First-principles data

According to r2SCAN+rVV10, vanadium-gallium (Cmmm) has a density of electronic states g(E) within roughly 0.2 eV on either side of the Fermi level of 1.013 states/eV per atom and a Fermi-surface average of v$_{F}$ of 2.988 10⁵ m/s.
At the GGA-PBEsol level, the (001) facet of tantalum hemicarbide (Pbcn) (5.4 Å slab) shows a density of electronic states g(E) within roughly 0.2 eV on either side of the Fermi level of 0.843 states/eV per atom.
At the PBE+D3(BJ) level, a sheet of AuBiAsBr (R3m) (2 layers) shows a density of electronic states g(E) within roughly 0.2 eV on either side of the Fermi level of 0.159 states/eV per atom.
According to DFT-LDA, the (11$\bar{2}$0) facet of AlCu (R$\bar{3}$m) (5.6 Å slab) has a density of electronic states g(E) within roughly 0.2 eV on either side of the Fermi level of 0.377 states/eV per atom.
At the GGA-PBE level, the (100) facet of Zr$_{2}$Au (I4/mmm) (6.6 Å slab) shows a density of electronic states g(E) within roughly 0.2 eV on either side of the Fermi level of 1.214 states/eV per atom.
According to revPBE, the (10$\bar{1}$0) facet of hcp silver (12.3 Å slab) has a density of electronic states g(E) within roughly 0.2 eV on either side of the Fermi level of 0.281 states/eV per atom.
According to GGA-PBE, Ni$_{2}$CuZn (Fm$\bar{3}$m) (remark: doubtful) has a density of electronic states g(E) within roughly 0.2 eV on either side of the Fermi level of 0.300 states/eV per atom.
At the GGA-PBE level, a slab cut parallel to the (110) plane of calcium (≈14 Å thick, Ca → Ba substitution at the outermost Ca sites) shows a density of electronic states g(E) within roughly 0.2 eV on either side of the Fermi level of 1.530 states/eV per atom.